First-principles data

the barium copper iron oxide Ba2CuFeO5 [Pmmm] (pair: Cu Fe) was studied in a learned potential, where its cost of the cheapest exchange of two atoms by a learned potential, in cells that it relaxed and DFT didn't equals 1.02 eV and its height of the lowest other order in the smallest cells, or in any if it lies clearly below the crystal, by a learned potential, in cells that it relaxed and DFT didn't equals 51 meV per atom.